Mo$_{3}$Al (space group #223), $\mathrm{Al_{i}}$ center | PBEsol + dilute-defect thermodynamics (remark: not checked against measurements; a host atom left its site as it relaxed; may not be converged with the cell's size) | effective defect formation energy in the stoichiometric compound at low temperature: 7.25 eV
wz-AlN with Zr and compensating vacancies on 12.5% and 4.17% of the cation lattice sites, respectively, stress-free, one quasi-random Al40Zr6N48 cell, single domain | r2SCAN meta-GGA (remark: not checked against measurements) | elastic constant C$_{11}$: 335 GPa | elastic constant C$_{12}$: 138 GPa | elastic constant C$_{13}$: 109 GPa | elastic constant C$_{33}$: 270 GPa | elastic constant C$_{44}$: 105 GPa
alpha-quartz SiO$_{2}$ (space group #154), nearest-neighbor $\mathrm{C_{O}}$–$\mathrm{H_{i}}$ pair, in its lowest form at each charge | HSE06 hybrid DFT (remark: the supercell may bias an open shell's anisotropy; it may have changed its form; not checked against measurements) | (+1/0) charge transition level above the VBM at +2% biaxial strain in the (001) plane: 1.486 eV
slab model of the orthorhombic Pca21 HfO$_{2}$ (011) surface (free-standing, 8 cation layers), polar axis c, in-plane lattice relaxed, with areas as cut, with 1 × (OH⁻ added on the positive face and H⁺ added on the negative face) per 37 Å² cell | one-shot HSE06 on r2SCAN+rVV10 orbitals and geometries (remark: not checked against measurements; rough, as the bare film leaves this phase) | reaction energy relative to the bare film per pair of charges added to the surfaces, with uptake of H$_{2}$O (negative if favorable): 0.606 eV
4H-SiC, $\mathrm{H_{i}}$ center, with the pure elements as reservoirs | r2SCAN with HSE06 band edges (remark: a lower state may be missing; not checked against measurements) | formation energy with the Fermi level at midgap: 2.20 eV | most stable charge state with the Fermi level at midgap: 1 e
the gas-phase dissociation FeOBr⁻ → FeO + Br⁻ | ωB97M-V//ωB97X-D3(BJ) (remark: not checked against measurements; the double hybrid and the other functionals disagree) | D(0 K): 2.87 eV
Pd_ad on free-standing ML 2H-WSe$_{2}$ | HSE06 hybrid DFT (remark: such sites, shapes and spins missed their lab check) | total magnetic moment (spin only) in charge state +1: 1 μB | nearest-neighbor distance of the Pd atom (to Se) in the +1 charge state: 2.50 angstrom | vertical height of Pd above the outermost atomic layer of the monolayer, charge state +1: 1.67 angstrom | q$_{Bader}$(Pd), charge state +1: 0.28 e | total magnetic moment (spin only) in charge state 0: 0.0 μB | nearest-neighbor distance of the Pd atom (to Se) in the 0 charge state: 2.45 angstrom
reaction Ru(cymene)(tmm)* → Ru(cymene)* + tmm* on Ru(0001), cymene: p-cymene, tmm: trimethylenemethane | harmonic transition-state theory on RPBE//rev-vdW-DF2 (remark: the path may rise further; only an estimate, as no saddle converged; the reactant is unbound in this method, so this means little) | decadic logarithm of the forward rate coefficient in s⁻¹ at 200 °C: 3.0 | decadic logarithm of the forward rate coefficient in s⁻¹ at 300 °C: 4.8 | decadic logarithm of the forward rate coefficient in s⁻¹ at 400 °C: 6.0
gaseous Si(NH2), name: amidosilicon | CCSD(T)//ωB97X-D3(BJ) (remark: not checked against measurements) | VIE: 6.89 eV | adiabatic ionisation energy: 6.83 eV
a-Si$_{2}$N$_{2}$O with NH$_{2}$, OH and NH surface densities of 1.7, 3.4 and 3.4 nm⁻², reaction BuSH → SBu* + H* (by S-H scission, opening one of the surface's Si-N bonds; BuSH = butanethiol), 1.18 nm² cell, gas at 10 Pa | transition-state theory on HSE06-D3(BJ)//r2SCAN+rVV10 (remark: r2SCAN+rVV10 missed its lab check on sticking probabilities; its edge-sharing tetrahedra may be unusually reactive; one patch of a glass that a learned potential made; the slab has a lower form; with estimated vibrations) | log10 of the rate constant from the adsorbed state in s⁻¹ at 250 °C: -3.6
the reaction Mo(N(CH3)2)4* + H* → Mo(N(CH3)2)3* + HN(CH3)2* on Mo(110) | rev-vdW-DF2 (remark: this method puts whole depositions too far uphill) | reaction energy for separately adsorbed reactants and products: -0.80 eV
the aqueous cleavage of the Si-N bond of Si(NH2)3-N(CH3)SiH3 (a cluster model of SiCN) by acid hydrolysis with H3O⁺, 3 further explicit waters, etchant at 1 mol/L, a second alternative to the lowest path found, associative path | PBE0-D3(BJ)/SMD//B3LYP-D4 (remark: this method missed its lab check; ωB97M-V's Si-N barriers are far below those from measured etch rates) | largest free energy barrier at 25 °C measured from the reactants or any preceding minimum: 64.0 kJ mol⁻¹
a-In-Zn-O (cation ratio In:Zn = 1:1), O atom (bonded to 3 In and 1 Zn at 1.96 to 2.59 Å), defect-free, quenched sample 2 | LAK on r2SCAN geometries (remark: such values missed their lab check; a learned potential made the glass; the sign means little, as η is near 1) | ¹⁷O quadrupolar coupling constant C_Q: 2.37 MHz
SrRh$_{6}$As$_{4}$ (space group #187), r2SCAN structure | PBEsol + Boltzmann transport with a constant mean free path (remark: the same calculation in r2SCAN missed its lab check; a component's sign depends on the scattering that is assumed) | ordinary low-field Hall coefficient R$_{H}$ for B ∥ a at 295 K (negative for electrons): -1.25 ×10⁻¹⁰ m³/C | normal Hall coefficient at 295 K in a weak magnetic field parallel to c (negative for n-type conduction): -0.600 ×10⁻¹⁰ m³/C | ordinary ⟨R$_{H}$⟩ (295 K, B → 0, orientation average): -1.03 ×10⁻¹⁰ m³/C
amorphous InGaZnO4 of low density (4.75 g/cm³), O atom (bonded to 2 In and 1 Ga; to 3 In and 1 Ga without the defect; 3.29 Å from the defect) at an O vacancy holding two H (charge +2; as one H on metal and a hydroxyl; the missing O was bonded to 2 In and 1 Ga; nearest metals Ga at 1.7 Å, In at 2.0 Å, In at 2.4 Å, Ga at 3.3 Å and Zn at 3.8 Å) | HSE06 on r2SCAN geometries (remark: such values missed their lab check; a learned potential made the glass) | ¹⁷O quadrupolar coupling constant C_Q: -4.12 MHz
hydrogen-passivated silicon (110) surface outside the reaction site, reaction CH3* + H* → CH4(g) (recombinative desorption) at two bonded surface atoms (Si-CH3 and Ge-H), 1.25 nm² cell | transition-state theory on HSE06-D3(BJ)//r2SCAN+rVV10 (remark: r2SCAN+rVV10 missed its lab check on barriers; a higher saddle may lie on the way) | base-10 logarithm of the barrier-crossing rate constant in s⁻¹ at 400 °C: -6.3 | base-10 logarithm of the barrier-crossing rate constant in s⁻¹ at 600 °C: -1.8 | base-10 logarithm of the barrier-crossing rate constant in s⁻¹ at 800 °C: 1.1 | base-10 logarithm of the barrier-crossing rate constant in s⁻¹ at 1000 °C: 3.0
Al at the Σ5 (310)[001] symmetric tilt grain boundary in fcc Cu, substituting for Cu, 1.24 solute atoms per nm² | PBEsol + Landauer transport (remark: the same calculation in r2SCAN missed its lab check on pure metals' clean boundaries; may not be converged) | added area-specific resistance vs. the undoped boundary: -0.018 fΩ m² | specific resistance (resistance × area): 0.133 fΩ m² | average electron reflection coefficient: 13.2 % | Landauer conductance divided by cross-sectional area: 0.9963 ×10¹⁵ S/m²
silicon (100) surface in the 2×1 reconstruction with one hydrogen atom at each end of every dimer, etch step (*Si)2(*SiH)CH + HCl(g) → (*Si)(*SiH)CH2 + *SiCl (HCl breaking the C-Si back bond; C in place of the reacting Si atom), 1.18 nm² cell | transition-state theory on r2SCAN+rVV10 (remark: this method missed its lab check on barriers) | log10 reaction rate (s⁻¹ per free site, from gas, 1 Torr, 25 °C): -14.7 | log10 reaction rate (s⁻¹ per free site, from gas, 1 Torr, 250 °C): -7.1 | log10 reaction rate (s⁻¹ per free site, from gas, 1 Torr, 600 °C): -3.0 | log₁₀ of the surface reaction rate constant k (s⁻¹) from the adsorbed state at 25 °C: -8.8 | log₁₀ of the surface reaction rate constant k (s⁻¹) from the adsorbed state at 250 °C: 0.1
β-Ga2O3 (space group C2/m), interstitial O, charge -1, spin 1/2, about Ci symmetry | r2SCAN on HSE06 geometries (remark: this charge is never the stable one) | total spin-up minus spin-down population of the Ga atoms: -0.03 electrons | total spin-up minus spin-down population of the O atoms: 1.03 electrons
reaction Ta(HF)N* → TaN* + HF* on N-terminated ε-TaN(10-11) | harmonic transition-state theory on rev-vdW-DF2 (remark: this method missed its lab check on barriers; a reactant or product has no intact minimum) | decadic logarithm of the forward rate coefficient in s⁻¹ at 200 °C: 9.3 | decadic logarithm of the forward rate coefficient in s⁻¹ at 300 °C: 10.0 | decadic logarithm of the forward rate coefficient in s⁻¹ at 400 °C: 10.4
V_S+V_S pair on neighbouring sites spanning the layer of free-standing 1T-HfS$_{2}$ monolayer | HSE06 hybrid DFT (remark: the spin is unsure; a carrier spreads over the cell; such sites, shapes and spins missed their lab check) | total magnetic moment (spin only) in charge state 0: 2 μB
boron on Si sites in the tetragonal MoSi$_{2}$(110) / Ta-terminated WC-type TaN(0001) coincidence interface, one solute atom per 0.71 nm², matched at 4:9 surface cells, rotated by 0.1°, TaN strained by 2.8% and 2.5% | RPBE (remark: not checked against measurements; an idealized interface, with no sites tried inside the TaN) | lowest segregation energy, referenced to a substitutional site in bulk MoSi$_{2}$ (negative values favour segregation): -1.06 eV
the gas-phase dissociative electron attachment e⁻ + Rh(allyl)(CO)2 → Rh(CO)2 + allyl⁻ | r2SCAN-D4//ωB97X-D3(BJ) (remark: not checked against measurements) | thermochemical threshold at 0 K: 2.83 eV
W(110) (clean surface), reaction HfCl4 → HfCl3* + Cl* at a full inhibitor layer of isopropanol (bound by iPrOH → C3H7O* + ½ H2; 4.0 per nm²), less one molecule per cell,, 1.48 nm² cell, gas at 10 Pa | transition-state theory on optB88-vdW//r2SCAN+rVV10 (remark: not checked against measurements; an unconfirmed saddle; with estimated vibrations) | log10 of the net turnover frequency in s⁻¹ at 150 °C, neglecting competing reactions: 4.2 | log10 of the net turnover frequency in s⁻¹ at 250 °C, neglecting competing reactions: 4.1 | log10 of the net turnover frequency in s⁻¹ at 350 °C, neglecting competing reactions: 3.7